DFT results

NbPtS2TeSe (No. 1) by DFT-LDA → density of states within about 0.4 eV of the Fermi level 0.495 states/eV per atom
L12-ordered Au3Cu, Hg atom occupying an Au lattice site, 4.17% Hg-doped by r2SCAN meta-GGA → density of states within about 0.4 eV of the Fermi level 0.287 states/eV per atom
TiNbV4 (No. 216), Zr atom occupying a Nb lattice site, sublattice concentration 1/4 by r2SCAN meta-GGA → density of states within about 0.4 eV of the Fermi level 1.729 states/eV per atom
Co3PdNi4 (Pmm2) by DFT (PBEsol) → density of states within about 0.4 eV of the Fermi level 1.204 states/eV per atom, spin polarisation near the Fermi level -64.35 %, largest spin moment on one atom 1.792 μB